Computed values

We ran rev-vdW-DF2 on an ordered monolayer of the carboxylic acid C19H38O2 (R-COOH → RCOO* + H*, R = octadecyl, H* on a surface anion) on pristine (110) surface of rutile SnO2 (molecules packed at 2.33 per nm², 1 to a cell) (remark: not checked against measurements; sensitive to the slab's thickness) and found that its SAM formation energy per molecule vs the unfunctionalized surface and gas-phase precursor (negative if exothermic) is -3.88 eV and its reaction energy per unit area relative to the uncoated surface and gas-phase molecules (negative = favorable) is -9.0 eV/nm². We ran rev-vdW-DF2 on an ordered monolayer of the phosphonic acid C4H11O3P (R-PO(OH)2 → RPO3H* + ½ H2, R = butyl) on clean NiAl(110) surface (molecules packed at 3.46 per nm², 2 to a cell) (remark: not checked against measurements) and found that its SAM formation energy per molecule vs the unfunctionalized surface and gas-phase precursor (negative if exothermic) is -2.54 eV, its reaction energy per unit area relative to the uncoated surface and gas-phase molecules (negative = favorable) is -8.8 eV/nm² and its φ (uncoated substrate) is 4.91 eV.